We ran HSE06 on the (110) surface of MnAu4Ag in P4/mmm (9.5 Å film) (remark: not the ground state) and found that its calculated band gap is 0.00 eV. When Sb substituting for Hf in SrHfO3 in R-3c (1 in 6) is calculated with optB86b-vdW, the net spin moment of the cell is 1 μB and the largest spin moment on one atom is 0.274 μB. We ran r²SCAN on the point defect Bi<sub>Si</sub> in pentatitanium trisilicide in P6<sub>3</sub>/mcm (1/18 substitution) and found that its substitution energy is 2.19 eV. When ScPtSn in P-62m is calculated with WC, the density of states within about 0.4 eV of the Fermi level is 0.340 states/eV per atom.